Simulation summary

compound	space group	method	result
K3CuMn2Te4	Cm	r²SCAN	net moment 0.0 μB/atom
NaHTe	P21/m	r²SCAN	volume 24 Å³/atom